{"compound": "aqueous conversion of [Ba(H2O)9]²⁺ (tricapped trigonal prismatic, singlet) to [Ba(H2O)7]²⁺ (capped trigonal prismatic, singlet)", "system": "stoichiometry completed with H₂O(l)", "method": "PBE0-D3(BJ)/SMD//B3LYP-D4 with no outer waters", "remark": "not checked against measurements", "standard-state Gibbs free energy change (25 °C) [kJ/mol]": -2.9}
{"compound": "aqueous conversion of [Ba(C2H6O7P2)(H2O)7] (tricapped trigonal prismatic, singlet, ligand bound by 2 phosphoryl O, protonated at alcohol O and phosphoryl O ×2) to [Ba(C2H6O7P2)(H2O)6] (capped square antiprismatic, singlet, ligand bound by 1 alcohol OH and 2 phosphoryl O, protonated at coordinated alcohol O and phosphoryl O ×2)", "system": "balanced by liquid water; ligand, in any protonation state: 1-hydroxyethane-1,1-diphosphonate", "method": "PBE0-D3(BJ)/SMD//B3LYP-D4 with no outer waters", "remark": "not checked against measurements", "standard-state Gibbs free energy change (25 °C) [kJ/mol]": -2.6}
{"compound": "the aqueous conversion of [VOF2(OH)2]²⁻ (square pyramidal, doublet) to [VOF2(OH)2]²⁻ (trigonal bipyramidal, doublet)", "method": "ωB97M-V/SMD//B3LYP-D4 with 12 explicit outer waters and a learned potential's vibrations", "remark": "not checked against measurements; unsure by about 10 kJ/mol", "standard-state Gibbs free energy change (25 °C) [kJ/mol]": 10.0}
{"compound": "aqueous conversion of [Co(C5H7O2)(H2O)4]²⁺ (octahedral, singlet, ligand bound by 2 carbonyl O) to [Co(C5H7O2)(H2O)4]²⁺ (octahedral, quintet, ligand bound by 2 carbonyl O)", "system": "ligand, in any protonation state: acetylacetonate", "method": "r²SCAN-D4/SMD//B3LYP-D4 with no outer waters", "remark": "not checked against measurements", "standard-state Gibbs free energy change (25 °C) [kJ/mol]": 36.1}
{"compound": "the aqueous conversion of [Ni(C6H18N4)(H2O)2]²⁺ (octahedral, triplet, ligand bound by 4 amine N) to [Ni(C6H18N4)]²⁺ (square planar, singlet, ligand bound by 4 amine N)", "system": "balanced by liquid water; ligand, in any protonation state: triethylenetetramine", "method": "LC-ωPBE-D3(BJ)/SMD//B3LYP-D4 with no outer waters", "remark": "not checked against measurements", "standard-state Gibbs free energy change (25 °C) [kJ/mol]": -4.5}
{"compound": "the aqueous conversion of [Al(C6H15NO3)(H2O)5]³⁺ (octahedral, singlet, ligand bound by 1 alcohol O, protonated at alcohol O ×2 and amine N) to [Al(C6H16NO3)(OH)(H2O)4]³⁺ (octahedral, singlet, ligand bound by 1 alcohol OH, protonated at alcohol O ×2, amine N and coordinated alcohol O)", "system": "balanced by liquid water; ligand, in any protonation state: triethanolamine", "method": "r²SCAN-D4/SMD//B3LYP-D4 with no outer waters", "remark": "not checked against measurements", "standard-state Gibbs free energy change (25 °C) [kJ/mol]": 7.1}
{"compound": "aqueous conversion of [WO(C2O4)3]²⁻ (pentagonal bipyramidal, singlet, ligand bound by 6 carboxyl O) to [WO2(C2HO4)2(C2O4)]²⁻ (octahedral, singlet, ligand bound by 4 carboxyl O, protonated at carboxyl O ×2)", "system": "balanced by liquid water; ligand, in any protonation state: oxalate", "method": "PBE0-D3(BJ)/SMD//B3LYP-D4 with no outer waters", "remark": "not checked against measurements", "standard-state Gibbs free energy change (25 °C) [kJ/mol]": 25.8}
{"compound": "the aqueous conversion of [NiCl4(H2O)2]⁻ (octahedral, doublet) to [NiCl4]⁻ (tetrahedral, quartet)", "system": "balanced by liquid water", "method": "r²SCAN-D4/SMD//B3LYP-D4 with no outer waters", "remark": "not checked against measurements", "standard-state Gibbs free energy change (25 °C) [kJ/mol]": -24.4}
{"compound": "aqueous conversion of [Bi(C2O4)2(H2O)4]⁻ (dodecahedral, singlet, ligand bound by 4 carboxyl O) to [Bi(C2O4)2(H2O)2]⁻ (pentagonal pyramidal, singlet, ligand bound by 4 carboxyl O)", "system": "balanced by liquid water; ligand, in any protonation state: oxalate", "method": "ωB97M-V/SMD//B3LYP-D4 with 12 explicit outer waters and a learned potential's vibrations", "remark": "not checked against measurements; unsure by about 10 kJ/mol", "standard-state Gibbs free energy change (25 °C) [kJ/mol]": 8.0}
{"compound": "aqueous conversion of [Ce(C4H5NO4)(H2O)6]⁺ (tricapped trigonal prismatic, doublet, ligand bound by 1 amine N and 2 carboxyl O) to [Ce(C4H6NO4)(OH)(H2O)5]⁺ (square antiprismatic, doublet, ligand bound by 2 carboxyl O, protonated at amine N)", "system": "balanced by liquid water; ligand, in any protonation state: iminodiacetate", "method": "ωB97M-V/SMD//B3LYP-D4 with no outer waters", "remark": "not checked against measurements; a structure keeps a stray imaginary mode", "standard-state Gibbs free energy change (25 °C) [kJ/mol]": 31.1}
{"compound": "aqueous conversion of [La(HSO4)(H2O)7]²⁺ (square antiprismatic, singlet, ligand bound by 1 sulfuryl O, protonated at sulfuryl O) to [La(HSO4)(H2O)8]²⁺ (capped square antiprismatic, singlet, ligand bound by 1 sulfuryl OH, protonated at coordinated sulfuryl O)", "system": "balanced by liquid water; ligand, in any protonation state: sulfate", "method": "ωB97M-V/SMD//B3LYP-D4 with no outer waters", "remark": "not checked against measurements", "standard-state Gibbs free energy change (25 °C) [kJ/mol]": 18.1}
{"compound": "aqueous conversion of [CeF3(OH)(H2O)3] (pentagonal bipyramidal, singlet) to [CeF3(OH)(H2O)] (trigonal bipyramidal, singlet)", "system": "stoichiometry completed with H₂O(l)", "method": "r²SCAN-D4/SMD//B3LYP-D4 with no outer waters", "remark": "not checked against measurements", "standard-state Gibbs free energy change (25 °C) [kJ/mol]": 10.8}
{"compound": "aqueous conversion of [CuI2(H2O)]⁻ (distorted trigonal planar, singlet) to [CuI2]⁻ (linear, singlet)", "system": "stoichiometry completed with H₂O(l)", "method": "r²SCAN-D4/SMD//B3LYP-D4 with no outer waters", "remark": "not checked against measurements", "standard-state Gibbs free energy change (25 °C) [kJ/mol]": -8.0}
{"compound": "the aqueous conversion of [CuF2(H2O)4]⁺ (octahedral, triplet) to [CuF2(H2O)3]⁺ (square pyramidal, singlet)", "system": "balanced by liquid water", "method": "r²SCAN-D4/SMD//B3LYP-D4 with no outer waters", "remark": "not checked against measurements", "standard-state Gibbs free energy change (25 °C) [kJ/mol]": 51.5}
{"compound": "aqueous conversion of [Cu(C2H3O3)(H2O)] (distorted T-shaped, singlet, ligand bound by 1 alcohol OH and 1 carboxyl O, protonated at coordinated alcohol O) to [Cu(C2H3O3)(H2O)2] (T-shaped, singlet, ligand bound by 1 carboxyl O, protonated at alcohol O)", "system": "balanced by liquid water; ligand, in any protonation state: glycolate", "method": "PBE0-D3(BJ)/SMD//B3LYP-D4 with no outer waters", "remark": "not checked against measurements", "standard-state Gibbs free energy change (25 °C) [kJ/mol]": -1.2}
{"compound": "aqueous conversion of [Sn(CH2N5)(OH)(H2O)2] (distorted seesaw, singlet, ligand bound by 1 ring N) to [Sn(CH3N5)(OH)2] (trigonal pyramidal, singlet, ligand bound by 1 ring N, protonated at ring N)", "system": "balanced by liquid water; ligand, in any protonation state: 5-aminotetrazolate", "method": "r²SCAN-D4/SMD//B3LYP-D4 with no outer waters", "remark": "not checked against measurements", "standard-state Gibbs free energy change (25 °C) [kJ/mol]": -13.5}